Task: estimate the r2SCAN result for MoFe4Pt in F-43m, #216.
Answer: net spin moment 1.42 Bohr magnetons per atom

Q: What does HSE06 give for NaTlFe2I8 in C2/m, #12?
A: The computed energy band gap is 2.05 eV.

Q: What does r²SCAN+U give for KMn(HCO2)3 in C2/c, #15?
A: The E_form is -1.33 eV/atom.

Q: What does r2SCAN give for Y3IrGa3Sn2 in P-62m?
A: The Vzz at the Sn nucleus is -19.3 ×10²¹ V/m² and the Sn-site field-gradient asymmetry parameter is 0.00.

Q: What does r2SCAN give for Ni5PtZn2 in Cmmm, #65?
A: The average interband ε₂ between 800 and 2500 nm is 47.

Task: estimate the r²SCAN+U+rVV10 shifted to the HSE06 gap result for Mn3Sb2O4I4 in Cmce, #64.
Answer: long-wavelength limit of the optical refractive index n∞ 2.14, electronic dielectric constant 4.57, refractive index n (λ = 589 nm) 2.24, birefringence Δn at long wavelengths 0.121, Δn at 589 nm 0.173 and νd 14

Q: What does r2SCAN give for Ti2Nb3B6 in Cmmm, #65?
A: The shortest B–B bond length is 1.81 Å, the distance between the nearest titanium and boron atoms is 2.33 Å and the distance between the nearest niobium and boron atoms is 2.39 Å.

Q: What does HSE06 give for K5AgI4 in I4/mmm?
A: The computed min. direct gap is 2.39 eV, the computed band gap with SOC is 2.07 eV and the computed lowest direct energy gap with spin–orbit effects is 2.39 eV.